First-principles data

Compound & Symmetry & System & Theory & Remark & Result \\
\hline
Ti2NiCoO6 & R3 & - & DFT-HSE06 & not the ground state & theoretical band gap 3.3 eV \\
W2MoTe3SSe2 & - & sheet & DFT-r2SCAN & doubtful & electron affinity 3.6 eV \\
CoRuSi2 & - & (001) film, t ≈ 9 Å, outermost Ru atoms replaced with Ir & DFT-PBE & - & work function 4.7 eV \\
AlCl3 & C2/m & sheet, 3 layers & PBE0@PBE & - & theoretical band gap 7.5 eV \\
InAlGaScO6 & R3 & magnesium-for-scandium substitution (Mg_Sc), 1 out of 4 & DFT-r2SCAN & - & lattice constant a 5.149 Å; lattice constant c 13.54 Å; mean distance from the doped site to its 6 nearest neighbours 2.116 Å; change in volume per atom -0.401 % \\
BiSbSeTe2 & R3m & sheet, number of layers: 1 & r2SCAN+D4 & doubtful & electron affinity 4.2 eV \\
Ge5Si & P21 & bismuth-for-silicon substitution (Bi_Si), 1 out of 4 & PET-OMat-S (machine-learned potential) & - & substitution energy 1.0 eV \\
ScAlN2 & P-6m2 & (11-20) surface, 5.2 Å film & DFT (LDA) & - & mean distance to the nearest neighbour 1.946 Å; distance between the film's outermost nuclei 3.658 Å; shortest distance between two atoms 1.847 Å \\
Te5Se & C2 & - & DFT (LDA) & - & formation energy 0.0 eV/atom \\
NiSi2 & Fm-3m & neutral Ni vacancy, 24-atom cell, Si-rich & DFT-r2SCAN & - & formation energy 1.5 eV \\
CdMg4S5 & Cm & neutral interstitial lithium atom (Li_i), cell size N_atoms = 30 & DFT-PBE & doubtful: the moment doesn't fit the electron count, so bands are partly filled on this k-mesh & theoretical widest gap near the Fermi level 2.003 eV; theoretical gap between filled and empty levels 0.000 eV \\
GaScN2 & Pmn21 & (100) surface plane, film thickness 10.0 Å & AM05 & - & electron affinity 1.6 eV \\
SnMnSbAsO8 & Cm & - & PET-OMat-S (machine-learned potential) & - & volume 14 Å³/atom \\
Ga2Al3As4Sb & Cm & neutral As vacancy (site 2 of 4), 30-atom cell & DFT-r2SCAN & - & theoretical gap between filled and empty levels 0.000 eV \\
In3Al2As5 & R3m & (11-20) surface, 4.2 Å film & DFT (LDA) & - & ionization energy 5.4 eV \\
CaSrH4 & - & (010) film, ~14 Å thick, indexed on the ordered crystal's axes, outermost H replaced by Br & DFT-PBE & - & theoretical band gap 3.1 eV \\